First-principles data

According to rev-vdW-DF2, a neutral W antisite on the Ta site in monoclinic TaWO4 (space group Cm, no. 8) (36-atom cell, from the pure elements) (remark: doubtful: it includes the strain energy of another functional's geometry) has a formation enthalpy of 1.02 eV. At the MS1 level, a neutral Mo vacancy (site 4 of 7) in Ti3Mo13 (space group Amm2) (32-atom cell, Ti-rich) (remark: doubtful: it includes the strain energy of another functional's geometry) shows a formation enthalpy of 3.84 eV. According to r2SCAN, a neutral Ta-on-Hf antisite (site 2 of 2) in Hf3Ta4C7 (space group C2/m) (42-atom cell, from the pure elements) has a formation enthalpy of 0.51 eV. According to HSE06, a neutral C vacancy (site 1 of 3) in Hf8C5N3 (space group R-3m) (32-atom cell, from the pure elements) (remark: doubtful: it includes the strain energy of another functional's geometry) has a formation enthalpy of 1.98 eV. At the HSE06 level, the neutral O self-interstitial in rhombohedral Ti8C4N3O (space group R-3m, no. 166) (32-atom cell, from the pure elements) (remark: doubtful: it includes the strain energy of another functional's geometry) shows a formation enthalpy of 2.08 eV. At the PET-OMat-S (machine-learned potential) level, a neutral Yb monovacancy in cubic YbHg (space group Pm-3m, no. 221) (32-atom cell, Yb-rich) shows a formation enthalpy of 1.33 eV. At the r2SCAN level, a neutral Co vacancy (next to 2 Co, 4 Fe, 4 Ni and 2 Pt) in Fe2Co2PtNi3 (space group Pmm2) (32-atom cell, from the pure elements) shows a formation enthalpy of 1.73 eV. At the MS1 level, a neutral Sb monovacancy (site 3 of 4) in monoclinic Ga5AlAs2Sb4 (space group Pm, no. 6) (24-atom cell, from the pure elements) (remark: doubtful: it includes the strain energy of another functional's geometry) shows a formation enthalpy of 2.76 eV. At the PET-OMat-S (machine-learned potential) level, a neutral Zr monovacancy (site 4 of 4) in monoclinic Hf2Zr4TiN7 (space group Cm, no. 8) (42-atom cell, from the pure elements) shows a formation enthalpy of 2.64 eV. At the SevenNet-l3i5 (machine-learned potential) level, a neutral Cu vacancy in Nb2Co3Cu (space group R-3m) (24-atom cell, from the pure elements) shows a formation enthalpy of 1.08 eV. According to PBEsol, a neutral Sr vacancy in SrNiSn2Ge (space group I4mm) (25-atom cell, from the pure elements) has a formation enthalpy of 2.98 eV. According to PBEsol, a neutral F monovacancy (3-fold site) in tetragonal LiCaUF8 (space group I-4, no. 82) (33-atom cell, from the pure elements) has a formation enthalpy of 3.27 eV. At the PBEsol level, a neutral Zn antisite on the Pd site in tetragonal LaPdZnGe2 (space group I-4m2, no. 119) (25-atom cell, from the pure elements) shows a formation enthalpy of 1.20 eV. At the HSE06 level, a neutral Al antisite on the Nb site (site 1 of 2) in hexagonal Nb4AlC2P (space group P-6m2, no. 187) (32-atom cell, from the pure elements) (remark: doubtful: it includes the strain energy of another functional's geometry) shows a formation enthalpy of 2.63 eV. At the LDA level, a neutral Bi monovacancy (next to 6 Te) in trigonal Bi2Sb4S2Te7 (space group P3m1, no. 156) (45-atom cell, from the pure elements) (remark: doubtful: it includes the strain energy of another functional's geometry) shows a formation enthalpy of 2.79 eV. According to PET-OMat-S (machine-learned potential), a neutral Zn antisite on the Cd site in monoclinic MgCdZn2Te4 (space group Pm, no. 6) (32-atom cell, from the pure elements) has a formation enthalpy of -0.06 eV. At the r2SCAN-L level, a neutral Ni vacancy (site 3 of 3) in Ni7B3 (space group P63mc) (40-atom cell, B-rich) (remark: doubtful: it includes the strain energy of another functional's geometry) shows a formation enthalpy of 0.81 eV. According to PBEsol, a neutral Nb vacancy in ScNbSi (space group I4/mmm) (30-atom cell, from the pure elements) has a formation enthalpy of 1.95 eV. At the PBEsol level, a neutral Zr monovacancy (16-fold site) in rhombohedral YZr2Co9 (space group R3m, no. 160) (36-atom cell, from the pure elements) shows a formation enthalpy of 2.87 eV. At the PBEsol level, a neutral vanadium monovacancy in rhombohedral TiVO3 (space group R32, no. 155) (40-atom cell, from the pure elements) (remark: not the ground state; doubtful) shows a formation enthalpy of 1.52 eV. At the PBEsol level, a neutral O interstitial in HfS2 (space group Fd-3m) (24-atom cell, S-rich) shows a formation enthalpy of -1.03 eV. At the LDA level, a neutral Si antisite on the Sn site in tetragonal SnSi4 (space group I-4m2, no. 119) (30-atom cell, Sn-rich) (remark: doubtful: it includes the strain energy of another functional's geometry) shows a formation enthalpy of -0.37 eV. At the r2SCAN level, a neutral O vacancy (site 3 of 3) in Sr2ZrTaO6 (space group P-1) (30-atom cell, from the pure elements) shows a formation enthalpy of 6.86 eV. According to vdW-DF-cx, a neutral Zn antisite on the Ir site in orthorhombic YIrZn (space group Cmcm, no. 63) (36-atom cell, from the pure elements) (remark: doubtful: it includes the strain energy of another functional's geometry) has a formation enthalpy of 0.76 eV.